{"compound": "Al3P2As", "space_group": "#4", "system": "C_P (site 2 of 2), 1 in 16", "method": "DFT-r2SCAN", "lattice constant a [Å]": 3.869, "lattice constant b [Å]": 6.383, "lattice constant c [Å]": 10.30, "mean distance from the doped site to its 4 nearest neighbours [Å]": 2.005, "change in volume per atom [%]": -2.222}
{"compound": "Sr4ScTi3O12", "space_group": "Im-3m", "method": "DFT-r2SCAN", "lattice constant a [Å]": 7.926}
{"compound": "ordered Mg2RhSn0.5Ge0.5", "space_group": "#187", "method": "DFT-r2SCAN", "lattice constant a [Å]": 4.403, "lattice constant c [Å]": 8.726, "density [g/cm³]": 5.603, "mean distance to the nearest neighbour [Å]": 2.705, "shortest distance between two atoms [Å]": 2.542}
{"compound": "RbYO2", "space_group": "#166", "system": "Hf_Y, 1 in 7", "method": "DFT-PBEsol", "lattice constant a [Å]": 3.432, "lattice constant c [Å]": 19.34, "mean distance from the doped site to its 6 nearest neighbours [Å]": 2.131, "change in volume per atom [%]": -1.681}
{"compound": "ordered In0.75Al0.25P0.75Sb0.25", "space_group": "#8", "method": "DFT-r2SCAN", "lattice constant a [Å]": 15.55, "lattice constant b [Å]": 4.226, "lattice constant c [Å]": 7.276}
{"compound": "MgZr6Sn", "space_group": "#187", "system": "Sc_Zr (site 1 of 2), 1 in 18", "method": "DFT-r2SCAN", "lattice constant a [Å]": 6.334, "lattice constant c [Å]": 5.169, "mean distance from the doped site to its 12 nearest neighbours [Å]": 3.173, "change in volume per atom [%]": 0.120}
{"compound": "ordered LiCl0.75Br0.25", "space_group": "#221", "method": "DFT-HSE06", "lattice constant a [Å]": 5.213}
{"compound": "ordered Hf0.4Zr0.2Ti0.4S2", "space_group": "#156", "system": "Bi_Ti (site 1 of 2), 1 in 6", "method": "r2SCAN+rVV10", "lattice constant a [Å]": 3.597, "lattice constant c [Å]": 28.99, "mean distance from the doped site to its 6 nearest neighbours [Å]": 2.701, "change in volume per atom [%]": 1.836}
{"compound": "β-MoB2", "system": "Mo-site vanadium, 1 in 8", "method": "DFT-r2SCAN", "lattice constant a [Å]": 3.004, "lattice constant c [Å]": 20.78, "mean distance from the doped site to its 10 nearest neighbours [Å]": 2.303, "change in volume per atom [%]": -1.060}
{"compound": "Ru3Pt5", "space_group": "#123", "system": "Ag_Ru (site 2 of 2), 8.33% Ag", "method": "DFT-r2SCAN", "lattice constant a [Å]": 2.737, "lattice constant c [Å]": 15.70, "mean distance from the doped site to its 12 nearest neighbours [Å]": 2.761, "change in volume per atom [%]": 0.717}
{"compound": "Pb3CdSn2Se6", "space_group": "#1", "system": "Ga_Pb (site 1 of 3), 1 in 6", "method": "DFT-r2SCAN", "lattice constant a [Å]": 4.204, "lattice constant b [Å]": 7.435, "lattice constant c [Å]": 11.36, "mean distance from the doped site to its 6 nearest neighbours [Å]": 2.965, "change in volume per atom [%]": -2.383}
{"compound": "L12 Ni3Ge", "space_group": "#221", "system": "Si_Ni, 1 in 24", "method": "DFT-r2SCAN", "lattice constant a [Å]": 3.540, "mean distance from the doped site to its 12 nearest neighbours [Å]": 2.493, "change in volume per atom [%]": 0.638}
{"compound": "ordered GeS0.375Te0.625", "space_group": "#6", "system": "Se_Te (site 1 of 5), 1 in 10", "method": "DFT-PBEsol", "lattice constant a [Å]": 4.162, "lattice constant b [Å]": 4.014, "lattice constant c [Å]": 22.69, "mean distance from the doped site to its 6 nearest neighbours [Å]": 2.880, "change in volume per atom [%]": -1.213}
{"compound": "Mg4Pt2Ag", "space_group": "#166", "method": "DFT-r2SCAN", "lattice constant a [Å]": 4.510, "lattice constant c [Å]": 21.45, "density [g/cm³]": 7.848, "mean distance to the nearest neighbour [Å]": 2.685, "shortest distance between two atoms [Å]": 2.663}
{"compound": "TaWS3Se", "space_group": "#6", "system": "Cl_S (site 6 of 6), 1 in 12", "method": "r2SCAN+D3(BJ)", "lattice constant a [Å]": 5.685, "lattice constant b [Å]": 3.275, "lattice constant c [Å]": 12.45, "mean distance from the doped site to its 3 nearest neighbours [Å]": 2.515, "change in volume per atom [%]": 0.038}
{"compound": "ordered Ca4As2.5P0.5", "space_group": "#82", "method": "DFT-r2SCAN", "lattice constant a [Å]": 8.877, "lattice constant c [Å]": 8.909}
{"compound": "MnFe6Ga", "space_group": "P-6m2", "method": "DFT-PBEsol", "remark": "doubtful", "lattice constant a [Å]": 4.992, "lattice constant c [Å]": 4.006, "density [g/cm³]": 8.828, "mean distance to the nearest neighbour [Å]": 2.435, "mean distance from Fe to its 12 nearest neighbours [Å]": 2.478}
{"compound": "In2Ga3As3Sb2", "space_group": "I-4m2", "method": "DFT-r2SCAN", "lattice constant a [Å]": 4.269, "lattice constant c [Å]": 30.14}
{"compound": "MgBeSi2P4", "space_group": "#82", "system": "Pb_Si (site 2 of 2), 1 in 10", "method": "DFT-r2SCAN", "lattice constant a [Å]": 5.404, "lattice constant c [Å]": 10.48, "mean distance from the doped site to its 4 nearest neighbours [Å]": 2.586, "change in volume per atom [%]": 2.152}
{"compound": "CsVCl6", "space_group": "F-43m", "method": "DFT-r2SCAN", "lattice constant a [Å]": 10.18}
{"compound": "Ni3In", "space_group": "#194", "system": "Bi_Ni, 1 in 18", "method": "DFT-PBEsol", "lattice constant a [Å]": 5.351, "lattice constant c [Å]": 4.270, "mean distance from the doped site to its 12 nearest neighbours [Å]": 2.741, "change in volume per atom [%]": 5.108}
{"compound": "V3Fe4Ga", "space_group": "#47", "method": "DFT-r2SCAN", "remark": "doubtful", "lattice constant a [Å]": 2.991, "lattice constant b [Å]": 4.124, "lattice constant c [Å]": 8.201, "density [g/cm³]": 7.319, "mean distance to the nearest neighbour [Å]": 2.516, "mean distance from V to its 8 nearest neighbours [Å]": 2.537}
{"compound": "B4PAsSb2", "space_group": "#25", "system": "Se_As, 1 in 8", "method": "DFT-r2SCAN", "lattice constant a [Å]": 3.509, "lattice constant b [Å]": 3.517, "lattice constant c [Å]": 9.896, "mean distance from the doped site to its 4 nearest neighbours [Å]": 2.166, "change in volume per atom [%]": 0.075}
{"compound": "ordered K0.5Na0.5C", "space_group": "#62", "system": "Sr_K, 1 in 8", "method": "DFT-r2SCAN", "lattice constant a [Å]": 7.271, "lattice constant b [Å]": 5.433, "lattice constant c [Å]": 7.629, "mean distance from the doped site to its 12 nearest neighbours [Å]": 3.148, "change in volume per atom [%]": -1.454}